Computed values

compound & symmetry & case & expt. & method & long-wavelength refractive index (IPA) & static birefringence Δn (IPA) \\
\hline
Zn(HCO2)(OH) & Cc & gap: HSE06, wavelength: 589, thickness: 500 & - & r²SCAN with independent particles and HSE06's gap, at long wavelengths & 1.61 & 0.159 \\
K2Lu2HfO6 & C2/m & gap: HSE06, wavelength: 589, thickness: 500 & - & r²SCAN+rVV10 with independent particles and HSE06's gap, at long wavelengths & 1.80 & 0.098 \\
NbSeCl & R3m & gap: own, wavelength: 589, thickness: 500 & - & r²SCAN with independent particles and r²SCAN's gap, at long wavelengths & 3.31 & 0.982 \\
ThTe2Br2 & P-1 & gap: HSE06, wavelength: 589, thickness: 500 & - & r²SCAN with independent particles and HSE06's gap, at long wavelengths & 2.48 & 0.469 \\
Ba2ZnO2I2 & C2/m & gap: HSE06, wavelength: 589, thickness: 500 & - & r²SCAN+rVV10 with independent particles and HSE06's gap, at long wavelengths & 2.01 & 0.058 \\
TiMoB2O8 & I-4m2 & gap: HSE06, wavelength: 589, thickness: 500 & - & r²SCAN with independent particles and HSE06's gap, at long wavelengths & 2.49 & 0.069 \\
TlLaSe4 & P4/n & gap: HSE06, wavelength: 589, thickness: 500 & - & r²SCAN with independent particles and HSE06's gap, at long wavelengths & 2.83 & 0.359 \\
Sr13Sn5Te18 & Cm & gap: HSE06, wavelength: 589, thickness: 500 & - & r²SCAN+rVV10 with independent particles and HSE06's gap, at long wavelengths & 2.95 & 0.293 \\
brannerite-type cadmium metavanadate & - & gap: HSE06, wavelength: 589, thickness: 500 & - & r²SCAN with independent particles and HSE06's gap, at long wavelengths & 2.31 & 0.233 \\
CdSnSCl2 & Cmcm & gap: HSE06, wavelength: 589, thickness: 500 & - & r²SCAN with independent particles and HSE06's gap, at long wavelengths & 2.23 & 0.083 \\
Rb2AlBiH2 & Imm2 & gap: own, wavelength: 589, thickness: 500 & - & r²SCAN with independent particles and r²SCAN's gap, at long wavelengths & 2.45 & 0.516 \\
rhombohedral barium metatitanate & - & gap: G0W0, wavelength: 589, thickness: 500 & BaTiO3 (P4mm): refractive index 2.49 (at 514 nm); BaTiO3 (phase not stated): size of the birefringence 0.056 (single crystal, at 546 nm, flux-grown, ferroelectric phase) & r²SCAN+rVV10 with independent particles and G0W0's gap, at long wavelengths & 2.20 & 0.058 \\
Sr3SnTe4 & I4/mmm & gap: HSE06, wavelength: 589, thickness: 500 & - & r²SCAN with independent particles and HSE06's gap, at long wavelengths & 3.02 & 0.453 \\
HfZrO2Se2 & R3 & gap: G0W0, wavelength: 589, thickness: 500 & - & r²SCAN with independent particles and G0W0's gap, at long wavelengths & 2.67 & 0.000 \\
Cu6W5S10I6 & P1 & gap: HSE06, wavelength: 589, thickness: 500 & - & r²SCAN+rVV10 with independent particles and HSE06's gap, at long wavelengths & 2.74 & 0.310 \\
SnMoO3F2 & P1 & gap: G0W0, wavelength: 589, thickness: 500 & - & r²SCAN with independent particles and G0W0's gap, at long wavelengths & 1.98 & 0.209 \\
Cs3H(SH)2 & C2/m & gap: HSE06, wavelength: 589, thickness: 500 & - & r²SCAN+rVV10 with independent particles and HSE06's gap, at long wavelengths & 1.82 & 0.094 \\
Nb2TeSI2 & Imm2 & gap: G0W0, wavelength: 1064, thickness: 500 & - & r²SCAN+rVV10 with independent particles and G0W0's gap, at long wavelengths & 3.42 & 0.059 \\
bismuth(III) oxyiodide & C2/m & gap: HSE06, wavelength: 589, thickness: 500 & - & r²SCAN+D4 with independent particles and HSE06's gap, at long wavelengths & 2.51 & 0.571 \\
KSbO2 & C2/c & gap: HSE06, wavelength: 589, thickness: 500 & - & r²SCAN with independent particles and HSE06's gap, at long wavelengths & 1.95 & 0.191 \\
sodium tetrafluoroaurate(III) & I4/mcm & gap: HSE06, wavelength: 589, thickness: 500 & - & r²SCAN with independent particles and HSE06's gap, at long wavelengths & 1.63 & 0.109 \\
Hf2SnGeTe6 & Cm & gap: G0W0, wavelength: 1064, thickness: 500 & - & r²SCAN+rVV10 with independent particles and G0W0's gap, at long wavelengths & 3.61 & 0.400 \\
KReO4 & I41/a & gap: HSE06, wavelength: 589, thickness: 500 & refractive index 1.643 (tetragonal, at 589 nm) & r²SCAN with independent particles and HSE06's gap, at long wavelengths & 1.83 & 0.005 \\
Cs3CuAu2As2 & C2/m & gap: HSE06, wavelength: 589, thickness: 500 & - & r²SCAN with independent particles and HSE06's gap, at long wavelengths & 2.65 & 0.266 \\